DFT results

Within r2SCAN with half a core hole, an O atom (of a hydroxyl; neighbours Zn at 1.90 Å (which has 4 O), Zn at 2.06 Å (4 O), In at 2.32 Å (6 O); H at 1.008 Å; 1.01 Å from the defect) at interstitial H (charge +1; as a hydroxyl; nearest metals Zn at 2.4 Å, Zn at 2.6 Å, Zn at 2.8 Å, Ga at 2.9 Å and In at 3.0 Å) in amorphous indium gallium zinc oxide with an atomic ratio of In:Ga:Zn = 1:1:2 (1 eV line broadening, absolute energy scale set by the measured peak of ZnO) (remark: not checked against measurements; a learned potential made the glass; includes a lasting rearrangement of the glass) is found to have a peak cross-section of the O K-edge absorption (1st of 5 peaks) of 0.93 Mb, a peak cross-section of the O K-edge absorption (2nd of 5 peaks) of 1.00 Mb, a peak cross-section of the O K-edge absorption (3rd of 5 peaks) of 1.18 Mb, a peak cross-section of the O K-edge absorption (4th of 5 peaks) of 1.15 Mb and a peak cross-section of the O K-edge absorption (5th of 5 peaks) of 0.55 Mb. An O atom (neighbours Ga at 1.87 Å (which has 5 O), Ga at 1.88 Å (4 O), Ga at 1.96 Å (4 O); 2.87 Å from the defect) at an O vacancy (charge +2; the missing O was bonded to 2 In and 2 Ga; nearest metals Ga at 2.0 Å, In at 2.4 Å, In at 3.0 Å, Ga at 3.1 Å and In at 3.3 Å) in amorphous In-Ga mixed oxide with a molar In-to-Ga ratio of 1:5 (1 eV line broadening, absolute energy scale set by the measured peak of ZnO) was studied in r2SCAN with half a core hole (remark: not checked against measurements; a learned potential made the glass; includes a lasting rearrangement of the glass), where its peak cross-section of the O K-edge absorption (1st of 2 peaks) equals 0.97 Mb and its peak cross-section of the O K-edge absorption (2nd of 2 peaks) equals 1.16 Mb. Within r2SCAN with half a core hole, an O atom (neighbours Ga at 1.78 Å (which has 4 O), Ga at 1.79 Å (5 O)) in a-InGaZnO4 model prepared by cooling at 270 K/ps (defect-free melt-quenched model 6, after rearrangement to a lower-energy configuration, 1 eV broadening, energies calibrated against the measured peak of ZnO) (remark: not checked against measurements; a learned potential made the glass) is found to have a peak cross-section of the O K-edge absorption (1st of 2 peaks) of 1.11 Mb and a peak cross-section of the O K-edge absorption (2nd of 2 peaks) of 0.97 Mb. Within r2SCAN with half a core hole, an O atom (neighbours Zn at 2.03 Å (which has 4 O), Zn at 2.03 Å (4 O), In at 2.12 Å (5 O), In at 2.21 Å (5 O)) in amorphous In-Zn mixed oxide with a molar In-to-Zn ratio of 1:1 (quenched, defect-free, sample ID 7, 1 eV broadening applied, energy calibrant: measured ZnO peak) (remark: not checked against measurements; a learned potential made the glass) is found to have a peak cross-section of the O K-edge absorption (1st of 3 peaks) of 0.93 Mb, a peak cross-section of the O K-edge absorption (2nd of 3 peaks) of 1.00 Mb and a peak cross-section of the O K-edge absorption (3rd of 3 peaks) of 0.48 Mb. Within LAK with a full core hole on r2SCAN geometries, an O atom (neighbours Ga at 1.85 Å (which has 4 O), Ga at 1.86 Å (4 O), Ga at 1.96 Å (5 O); 3.0 Å from the defect) at an O vacancy (charge +2; the missing O was bonded to 3 Ga; nearest metals Ga at 2.2 Å, Ga at 2.6 Å, Ga at 2.6 Å, Ga at 3.1 Å and Ga at 3.2 Å) in amorphous In-Ga oxide (In:Ga = 1:2) (1 eV broadening, energy scale calibrated to ZnO's measured peak) (remark: not checked against measurements; a learned potential made the glass; includes a lasting rearrangement of the glass) is found to have a peak cross-section of the O K-edge absorption (1st of 2 peaks) of 1.18 Mb and a peak cross-section of the O K-edge absorption (2nd of 2 peaks) of 0.54 Mb. Within LAK with a full core hole on r2SCAN geometries, an O atom (neighbours Ga at 1.82 Å (which has 4 O), Ga at 1.96 Å (4 O), Zn at 2.07 Å (6 O)) in amorphous Ga-Zn mixed oxide with a molar Ga-to-Zn ratio of 5:1 (quenched, defect-free, sample ID 6, 1 eV broadening applied, energy calibrant: measured ZnO peak) (remark: not checked against measurements; a learned potential made the glass) is found to have a peak cross-section of the O K-edge absorption (1st of 2 peaks) of 1.06 Mb and a peak cross-section of the O K-edge absorption (2nd of 2 peaks) of 0.49 Mb. An O atom (of a hydroxyl; neighbours In at 2.16 Å (which has 6 O), In at 2.23 Å (5 O), In at 2.51 Å (6 O); H at 0.988 Å; 0.99 Å from the defect) at interstitial H (charge +1; as a hydroxyl; nearest metals Ga at 2.6 Å, In at 2.6 Å, In at 2.8 Å, In at 3.0 Å and In at 3.3 Å) in amorphous indium gallium zinc oxide with an atomic ratio of In:Ga:Zn = 4:1:1 (1 eV line broadening, absolute energy scale set by the measured peak of ZnO) was studied in LAK with a full core hole on r2SCAN geometries (remark: not checked against measurements; a learned potential made the glass; the structure isn't a minimum in HSE06; includes a lasting rearrangement of the glass), where its peak cross-section of the O K-edge absorption (1st of 3 peaks) equals 0.86 Mb, its peak cross-section of the O K-edge absorption (2nd of 3 peaks) equals 1.27 Mb and its peak cross-section of the O K-edge absorption (3rd of 3 peaks) equals 0.36 Mb. Within r2SCAN with a full core hole, an O atom (neighbours Ga at 1.79 Å (which has 4 O), Zn at 1.93 Å (4 O), Zn at 1.95 Å (5 O)) in amorphous indium gallium zinc oxide with an atomic ratio of In:Ga:Zn = 1:4:1 (quenched, defect-free, sample ID 7, 1 eV broadening applied, energy calibrant: measured ZnO peak) (remark: not checked against measurements; a learned potential made the glass) is found to have a peak cross-section of the O K-edge absorption (1st of 4 peaks) of 0.94 Mb, a peak cross-section of the O K-edge absorption (2nd of 4 peaks) of 0.90 Mb, a peak cross-section of the O K-edge absorption (3rd of 4 peaks) of 0.50 Mb and a peak cross-section of the O K-edge absorption (4th of 4 peaks) of 0.43 Mb. Within LAK with a full core hole on r2SCAN geometries, an O atom (neighbours Ga at 1.79 Å (which has 4 O), In at 2.11 Å (5 O), In at 2.12 Å (6 O)) in amorphous In-Ga oxide (In:Ga = 1:1) (defect-free, quenched sample 5, 1 eV broadening, energy scale calibrated to ZnO's measured peak) (remark: not checked against measurements; a learned potential made the glass) is found to have a peak cross-section of the O K-edge absorption (1st of 4 peaks) of 1.04 Mb, a peak cross-section of the O K-edge absorption (2nd of 4 peaks) of 0.68 Mb, a peak cross-section of the O K-edge absorption (3rd of 4 peaks) of 0.66 Mb and a peak cross-section of the O K-edge absorption (4th of 4 peaks) of 0.53 Mb. An O atom (neighbours Ga at 1.85 Å (which has 5 O), Ga at 1.95 Å (6 O), In at 2.16 Å (5 O)) in amorphous In-Ga-Zn oxide (In:Ga:Zn = 3:1:1) (defect-free, quenched sample 8, 1 eV broadening, energy scale calibrated to ZnO's measured peak) was studied in r2SCAN with half a core hole (remark: not checked against measurements; a learned potential made the glass), where its peak cross-section of the O K-edge absorption (1st of 4 peaks) equals 1.09 Mb, its peak cross-section of the O K-edge absorption (2nd of 4 peaks) equals 0.94 Mb, its peak cross-section of the O K-edge absorption (3rd of 4 peaks) equals 0.77 Mb and its peak cross-section of the O K-edge absorption (4th of 4 peaks) equals 0.83 Mb. An O atom (neighbours In at 2.07 Å (which has 5 O), In at 2.10 Å (5 O), In at 2.18 Å (5 O), In at 2.46 Å (6 O)) in amorphous indium gallium zinc oxide with an atomic ratio of In:Ga:Zn = 5:1:3 (quenched, defect-free, sample ID 5, 1 eV broadening applied, energy calibrant: measured ZnO peak) was studied in LAK with a full core hole on r2SCAN geometries (remark: not checked against measurements; a learned potential made the glass), where its peak cross-section of the O K-edge absorption (1st of 2 peaks) equals 0.92 Mb and its peak cross-section of the O K-edge absorption (2nd of 2 peaks) equals 1.08 Mb. An O atom (neighbours Ga at 1.89 Å (which has 4 O), Zn at 1.91 Å (3 O), Ga at 2.03 Å (3 O); 2.69 Å from the defect) at an O vacancy (charge 0; the missing O was bonded to 2 Ga and 1 Zn; nearest metals Ga at 1.5 Å, Ga at 1.7 Å, Zn at 2.6 Å, Zn at 3.2 Å and Ga at 3.6 Å) in amorphous Ga-Zn oxide (Ga:Zn = 2:1) (1 eV broadening, energy scale calibrated to ZnO's measured peak) was studied in r2SCAN with half a core hole (remark: not checked against measurements; a learned potential made the glass), where its peak cross-section of the O K-edge absorption (1st of 3 peaks) equals 1.32 Mb, its peak cross-section of the O K-edge absorption (2nd of 3 peaks) equals 0.98 Mb and its peak cross-section of the O K-edge absorption (3rd of 3 peaks) equals 0.57 Mb. Within r2SCAN with half a core hole, an O atom (of a hydroxyl; neighbours In at 2.12 Å (which has 6 O), In at 2.12 Å (6 O); H at 0.966 Å; 0.97 Å from the defect) at interstitial H (charge +1; as a hydroxyl; nearest metals In at 2.5 Å, In at 2.5 Å, Ga at 2.5 Å, Ga at 2.5 Å and In at 2.9 Å) in amorphous indium gallium zinc oxide with an atomic ratio of In:Ga:Zn = 2:1:1 (1 eV line broadening, absolute energy scale set by the measured peak of ZnO) (remark: not checked against measurements; a learned potential made the glass) is found to have a peak cross-section of the O K-edge absorption (1st of 2 peaks) of 1.21 Mb and a peak cross-section of the O K-edge absorption (2nd of 2 peaks) of 1.16 Mb. Within LAK with a full core hole on r2SCAN geometries, an O atom (neighbours Ga at 1.81 Å (which has 4 O), Zn at 1.88 Å (4 O), Zn at 1.96 Å (4 O)) in amorphous Ga-Zn oxide (Ga:Zn = 1:1) (defect-free, quenched sample 5, 1 eV broadening, energy scale calibrated to ZnO's measured peak) (remark: not checked against measurements; a learned potential made the glass) is found to have a peak cross-section of the O K-edge absorption (the only peak) of 1.12 Mb. Within r2SCAN with half a core hole, an O atom (neighbours In at 2.14 Å (which has 6 O), In at 2.15 Å (5 O), In at 2.15 Å (6 O), In at 2.17 Å (6 O)) in amorphous In-Zn mixed oxide with a molar In-to-Zn ratio of 5:1 (defect-free melt-quenched model 7, after rearrangement to a lower-energy configuration, 1 eV broadening, energies calibrated against the measured peak of ZnO) (remark: not checked against measurements; a learned potential made the glass) is found to have a peak cross-section of the O K-edge absorption (1st of 4 peaks) of 1.09 Mb, a peak cross-section of the O K-edge absorption (2nd of 4 peaks) of 0.70 Mb, a peak cross-section of the O K-edge absorption (3rd of 4 peaks) of 0.95 Mb and a peak cross-section of the O K-edge absorption (4th of 4 peaks) of 0.56 Mb. An O atom (of a hydroxyl; neighbours Ga at 1.85 Å (which has 4 O), Ga at 1.93 Å (5 O); H at 1.021 Å; 1.02 Å from the defect) at interstitial H (charge +1; as a hydroxyl; nearest metals Ga at 2.3 Å, Ga at 2.3 Å, Ga at 2.5 Å, Ga at 2.5 Å and Ga at 3.1 Å) in Ga2O3 with an amorphous structure (1 eV line broadening, absolute energy scale set by the measured peak of ZnO) was studied in r2SCAN with half a core hole (remark: not checked against measurements; a learned potential made the glass), where its peak cross-section of the O K-edge absorption (1st of 3 peaks) equals 0.70 Mb, its peak cross-section of the O K-edge absorption (2nd of 3 peaks) equals 0.95 Mb and its peak cross-section of the O K-edge absorption (3rd of 3 peaks) equals 1.42 Mb. Within r2SCAN with a full core hole, an O atom (neighbours Ga at 1.84 Å (which has 3 O), Zn at 1.98 Å (4 O), Zn at 2.01 Å (4 O), Zn at 2.26 Å (5 O); 2.86 Å from the defect) at an O vacancy (charge 0; the missing O was bonded to 2 Ga and 1 Zn; nearest metals Ga at 1.4 Å, Ga at 1.6 Å, Zn at 1.7 Å, Zn at 3.3 Å and Zn at 3.4 Å) in amorphous Ga-Zn mixed oxide with a molar Ga-to-Zn ratio of 1:5 (1 eV line broadening, absolute energy scale set by the measured peak of ZnO) (remark: not checked against measurements; a learned potential made the glass) is found to have a peak cross-section of the O K-edge absorption (1st of 2 peaks) of 0.93 Mb and a peak cross-section of the O K-edge absorption (2nd of 2 peaks) of 1.08 Mb. Within r2SCAN with a full core hole, an O atom (neighbours In at 2.09 Å (which has 6 O), In at 2.19 Å (6 O), In at 2.20 Å (6 O), In at 2.30 Å (5 O); 2.88 Å from the defect) at an O vacancy (charge +2; the missing O was bonded to 4 In; nearest metals In at 1.8 Å, In at 2.3 Å, In at 2.5 Å, In at 2.8 Å and Ga at 3.5 Å) in amorphous In-Ga oxide (In:Ga = 2:1) (1 eV broadening, energy scale calibrated to ZnO's measured peak) (remark: not checked against measurements; a learned potential made the glass; includes a lasting rearrangement of the glass) is found to have a peak cross-section of the O K-edge absorption (1st of 3 peaks) of 1.08 Mb, a peak cross-section of the O K-edge absorption (2nd of 3 peaks) of 0.94 Mb and a peak cross-section of the O K-edge absorption (3rd of 3 peaks) of 0.41 Mb. An O atom (neighbours Ga at 1.86 Å (which has 4 O), Zn at 1.89 Å (4 O), In at 2.15 Å (6 O)) in amorphous indium gallium zinc oxide with an atomic ratio of In:Ga:Zn = 2:1:3 (quenched, defect-free, sample ID 6, 1 eV broadening applied, energy calibrant: measured ZnO peak) was studied in r2SCAN with a full core hole (remark: not checked against measurements; a learned potential made the glass), where its peak cross-section of the O K-edge absorption (the only peak) equals 1.26 Mb. Within LAK with a full core hole on r2SCAN geometries, an O atom (neighbours Ga at 1.83 Å (which has 4 O), Ga at 1.88 Å (4 O), In at 2.12 Å (5 O)) in amorphous In-Ga-Zn oxide (In:Ga:Zn = 2:3:1) (defect-free, quenched sample 7, 1 eV broadening, energy scale calibrated to ZnO's measured peak) (remark: not checked against measurements; a learned potential made the glass) is found to have a peak cross-section of the O K-edge absorption (1st of 2 peaks) of 1.06 Mb and a peak cross-section of the O K-edge absorption (2nd of 2 peaks) of 1.39 Mb. An O atom (neighbours Zn at 2.18 Å (which has 4 O), In at 2.21 Å (6 O), In at 2.23 Å (5 O), In at 2.28 Å (6 O)) in amorphous In-Zn mixed oxide with a molar In-to-Zn ratio of 2:1 (quenched, defect-free, sample ID 5, 1 eV broadening applied, energy calibrant: measured ZnO peak) was studied in r2SCAN with half a core hole (remark: not checked against measurements; a learned potential made the glass), where its peak cross-section of the O K-edge absorption (1st of 2 peaks) equals 1.16 Mb and its peak cross-section of the O K-edge absorption (2nd of 2 peaks) equals 0.74 Mb. An O atom (neighbours Zn at 1.94 Å (which has 3 O), Ga at 1.95 Å (4 O), Zn at 2.02 Å (4 O), Zn at 2.14 Å (5 O); 3.47 Å from the defect) at an O vacancy (charge +2; the missing O was bonded to 1 Ga and 3 Zn; nearest metals Zn at 2.3 Å, Zn at 2.4 Å, Zn at 2.7 Å, Ga at 3.0 Å and Ga at 3.5 Å) in amorphous Ga-Zn mixed oxide with a molar Ga-to-Zn ratio of 1:2 (1 eV line broadening, absolute energy scale set by the measured peak of ZnO) was studied in r2SCAN with a full core hole (remark: not checked against measurements; a learned potential made the glass), where its peak cross-section of the O K-edge absorption (1st of 4 peaks) equals 1.08 Mb, its peak cross-section of the O K-edge absorption (2nd of 4 peaks) equals 1.07 Mb, its peak cross-section of the O K-edge absorption (3rd of 4 peaks) equals 0.87 Mb and its peak cross-section of the O K-edge absorption (4th of 4 peaks) equals 0.45 Mb. An O atom (neighbours Zn at 1.99 Å (which has 4 O), In at 2.12 Å (5 O), In at 2.21 Å (5 O), In at 2.25 Å (6 O)) in amorphous indium gallium zinc oxide with an atomic ratio of In:Ga:Zn = 2:2:1 (quenched, defect-free, sample ID 5, 1 eV broadening applied, energy calibrant: measured ZnO peak) was studied in r2SCAN with a full core hole (remark: not checked against measurements; a learned potential made the glass), where its peak cross-section of the O K-edge absorption (1st of 3 peaks) equals 0.98 Mb, its peak cross-section of the O K-edge absorption (2nd of 3 peaks) equals 1.22 Mb and its peak cross-section of the O K-edge absorption (3rd of 3 peaks) equals 0.51 Mb. An O atom (neighbours Zn at 1.95 Å (which has 4 O), In at 2.02 Å (5 O), In at 2.04 Å (4 O); 2.39 Å from the defect) at an O vacancy (charge +2; the missing O was bonded to 3 In and 1 Zn; nearest metals In at 2.3 Å, Zn at 2.5 Å, In at 2.7 Å, In at 3.2 Å and In at 3.3 Å) in amorphous In-Zn mixed oxide with a molar In-to-Zn ratio of 1:2 (1 eV line broadening, absolute energy scale set by the measured peak of ZnO) was studied in r2SCAN with a full core hole (remark: not checked against measurements; a learned potential made the glass), where its peak cross-section of the O K-edge absorption (1st of 2 peaks) equals 0.79 Mb and its peak cross-section of the O K-edge absorption (2nd of 2 peaks) equals 0.90 Mb.